DFT results

[WC] tetragonal Mg5Se4Te [I4/mmm, No. 139] (remark: doubtful: it includes the strain energy of another functional's geometry): formation energy = -1.2 eV atom⁻¹
[PET-OMAD-S (machine-learned potential)] monoclinic Cd4MgSTe4 [Cm, No. 8]: formation energy = -0.5 eV atom⁻¹
[PBEsol] In4SiGeS10 [P1]: formation energy = -0.5 eV atom⁻¹
[r2SCAN] tetragonal SnGe4SeTe4 [I4/mmm, No. 139]: formation energy = -0.1 eV atom⁻¹
[MACE-MPA-0+D3(BJ) (machine-learned potential)] tetragonal Cs4CrS4 [I-42m, No. 121]: formation energy = -1.1 eV atom⁻¹
[HSE06] tetragonal Ti2MnIr2PdAl2 [P-4m2, No. 115] (remark: doubtful: it includes the strain energy of another functional's geometry): formation energy = -0.9 eV atom⁻¹
[PBEsol] tetragonal Fe4CoSn4 [I4/m, No. 87]: formation energy = 0.1 eV atom⁻¹
[r2SCAN] In2Ga3P4Sb [Cm]: formation energy = -0.4 eV atom⁻¹
[LDA] hexagonal CoWP2 [P63/mmc, No. 194]: formation energy = -0.7 eV atom⁻¹
[LDA] Al4Te2SeS [R3m]: formation energy = -0.5 eV atom⁻¹
[r2SCAN] CdHgZn2S4 [I-42m]: formation energy = -0.7 eV atom⁻¹
[PET-OMAD-S (machine-learned potential)] LaZnAlGaPb [P4mm] (remark: doubtful: it relaxed to a cell whose proportions differ from the given one's by over 8%): formation energy = -0.2 eV atom⁻¹
[MS2] rhombohedral Sr2BiSbO6 [R-3, No. 148] (remark: doubtful: it includes the strain energy of another functional's geometry): formation energy = -2.2 eV atom⁻¹
[HSE06] trigonal Hf3SnS5Te3 [P3m1, No. 156] (remark: doubtful: it includes the strain energy of another functional's geometry): formation energy = -1.1 eV atom⁻¹
[HSE06] orthorhombic MoPd2 [Cmcm, No. 63] (remark: doubtful: it includes the strain energy of another functional's geometry): formation energy = -0.1 eV atom⁻¹
[SCAN+rVV10] tetragonal Ba2GaO4 [I4/mmm, No. 139]: formation energy = -2.5 eV atom⁻¹
[MACE-MPA-0 (machine-learned potential)] cubic TaGe [F-43m, No. 216]: formation energy = 1.0 eV atom⁻¹
[SevenNet-0 (machine-learned potential)] rhombohedral BaSrSbCl [R3m, No. 160]: formation energy = -1.6 eV atom⁻¹
[optB88-vdW] rhombohedral Hf5C4O [R-3m, No. 166] (remark: doubtful: it includes the strain energy of another functional's geometry): formation energy = -1.5 eV atom⁻¹
[HSE06] TiPdSi [Pnma]: formation energy = -1.0 eV atom⁻¹
[r²SCAN+rVV10] trigonal BaAg2C2O6 [P-3, No. 147]: formation energy = -1.5 eV atom⁻¹
[PET-MAD-S 1.6 (machine-learned potential)] orthorhombic Lu2AuCu [Pmc21, No. 26]: formation energy = -0.6 eV atom⁻¹
[r2SCAN] Bi2RuFeO6 [R-3m]: formation energy = -1.2 eV atom⁻¹
[HSE06] rhombohedral MgCd6Se5Te2 [R3m, No. 160]: formation energy = -0.8 eV atom⁻¹
[PET-MAD-S 1.6 (machine-learned potential)] rhombohedral Sn3Zn2SeTe4 [R3m, No. 160] (remark: doubtful: it relaxed to a cell whose proportions differ from the given one's by over 8%): formation energy = -0.3 eV atom⁻¹
[SCAN] La2YIn3Te6 [C2/m] (remark: doubtful: it includes the strain energy of another functional's geometry): formation energy = -1.1 eV atom⁻¹
[PET-MAD-S 1.6 (machine-learned potential)] trigonal Cs2LiRhF6 [P-3m1, No. 164]: formation energy = -2.7 eV atom⁻¹
[PET-OMat-S (machine-learned potential)] rhombohedral In4Al3Sb7 [R3m, No. 160], R3m configuration, 43% heteroatomic pairs: formation energy = -0.1 eV atom⁻¹
[optB88-vdW] triclinic CH8N4O4S [P-1, No. 2] (remark: doubtful: it includes the strain energy of another functional's geometry): formation energy = -0.7 eV atom⁻¹
[MS2] tetragonal Rb4HfS4 [I-42m, No. 121] (remark: doubtful: it includes the strain energy of another functional's geometry): formation energy = -1.4 eV atom⁻¹
[r2SCAN] Hf4ZrMn5 [P4/mmm]: formation energy = 0.0 eV atom⁻¹
[r2SCAN] rhombohedral ZnPtF6 [R-3, No. 148]: formation energy = -2.0 eV atom⁻¹